Simulation summary

We ran HSE06 hybrid DFT on a nitrogen vacancy in h-BN and found that its emission FWHM at 300 K for hole capture in charge state 0 is 0.69 eV.